compound & symmetry & case & functional & remark & result \\
\hline
Sr2Ca4La & P3m1 & - & r2SCAN meta-GGA & - & ΔH$_f$ 0.06 eV atom⁻¹ \\
ZrNiBi & Cmcm, No. 63 & - & OFR2 & doubtful: it includes the strain energy of another functional's geometry & ΔH$_f$ -0.42 eV atom⁻¹ \\
YFe4As2 & P42/mnm & Ge substituting for As, 1 in 8 & DFT-LDA & - & DOS within ~0.4 eV of E$_F$ 1.196 states/eV per atom; spin polarisation near the Fermi level -24.88 %; highest spin magnetic moment among all atomic sites 1.817 μ_B \\
Mg2Ge3O8 & C2/m & - & WC & - & hole conductivity effective mass (directional harmonic mean) 2.568 m_0 \\
La$_2$Au$_4$Ga$_3$Sb & P-4m2, No. 115 & Sn$_{Sb}$, 1 in 4 & r2SCAN meta-GGA & - & substitutional energy -0.20 eV \\
ReSeTe & P-1 & sheet, 1 layer & HSEsol & - & conduction band minimum below the vacuum level 3.68 eV \\
LaYTiO$_5$ & P1, No. 1 & V$_{Ti}^{×}$, 32-atom cell, from the pure elements & PET-OMat-S+D3(BJ) (machine-learned potential) & - & energy of formation 14.81 eV \\
CaInB$_2$O$_6$ & R-3, No. 148 & Zn$_{In}$, 1 in 4 & HSE06 hybrid DFT & - & DOS within ~0.4 eV of E$_F$ 0.316 states/eV per atom \\
SnZnTe2 & P63mc & sheet, 1 layer & PBEsol+D3(BJ) & doubtful & ionization potential 5.70 eV \\
KInCl$_3$ & R-3, No. 148 & Pb$_{In}$ (site 2 of 2), 25% Pb & SOGGA & doubtful: the moment doesn't fit the electron count, so bands are partly filled on this k-mesh & total spin moment per cell 0.557 μ_B; highest spin magnetic moment among all atomic sites 0.171 μ_B \\
Hf$_5$CuZn$_4$ & P4/mmm, No. 123 & V$_{Hf}^{×}$ (site 1 of 3), 40-atom cell & r2SCAN meta-GGA & - & DOS within ~0.4 eV of E$_F$ 0.762 states/eV per atom \\
(010) WRuCu$_2$Al$_6$ surface & Amm2, No. 38 & 8.5 Å film & r2SCAN meta-GGA & - & DOS within ~0.2 eV of E$_F$ 0.409 states/eV per atom \\